Calculations on rhombohedral NiPd₂Sn₄ [R3̄m] with DFT (r2SCAN) yield a computed fundamental gap including spin–orbit effects of 0.00 eV.

Calculations on NiPt5Zn2 [Pbam] with DFT (r2SCAN) yield a computed fundamental gap including spin–orbit effects of 0.00 eV.

With DFT (r2SCAN), we obtain for K3CmO3 [Imma] a computed fundamental gap including spin–orbit effects of 0.39 eV.

With DFT (r2SCAN), we obtain for Y2PtSi [Amm2] a computed fundamental gap including spin–orbit effects of 0.00 eV.

With DFT (r2SCAN), we obtain for NbW6Mo [P4/mmm] a computed fundamental gap including spin–orbit effects of 0.00 eV.

Calculations on HfPdGe [P21/m] with DFT (r2SCAN) yield a computed fundamental gap including spin–orbit effects of 0.00 eV.

Calculations on orthorhombic Pt₃Cd [Cmmm] with DFT (r2SCAN) yield a computed fundamental gap including spin–orbit effects of 0.00 eV.

With DFT (r2SCAN), we obtain for monoclinic Zr₃CoBi [P2₁/m] a computed fundamental gap including spin–orbit effects of 0.00 eV.